When Ag on Zn's site next to Si on Zn's site in wurtzite ZnO (P63mc) (charge +2, spin 1/2, about C1 symmetry) is calculated with PBEsol on HSE06 geometries, the net unpaired spin on all silver atoms combined is 0.31 electrons, the net unpaired spin on all oxygen atoms combined is 0.60 electrons, the net unpaired spin on all silicon atoms combined is 0.00 electrons and the net unpaired spin on all zinc atoms combined is 0.09 electrons.